Simulation summary

When the PbHfO3 (010) surface (space group P2_1/m) (8.6 Å film) is calculated with HSE06, the mean distance to the nearest neighbour is 2.104 Å, the distance between the film's outermost nuclei is 7.604 Å and the shortest distance between two atoms is 1.946 Å. We ran r²SCAN on the TiVAl2 (110) surface (space group P4/mmm) (5.8 Å film) (remark: doubtful) and found that its mean distance to the nearest neighbour is 2.711 Å, its distance between the film's outermost nuclei is 3.970 Å and its shortest distance between two atoms is 2.614 Å. When the Pt5Sn (100) surface (space group C2/m) (12.5 Å film) is calculated with r²SCAN, the mean distance to the nearest neighbour is 2.707 Å, the distance between the film's outermost nuclei is 10.86 Å and the shortest distance between two atoms is 2.676 Å. When the Ti2Ni2Zn3 (0001) surface (space group R-3m) (12.4 Å film) is calculated with r²SCAN, the mean distance to the nearest neighbour is 2.444 Å, the distance between the film's outermost nuclei is 11.17 Å and the shortest distance between two atoms is 2.379 Å.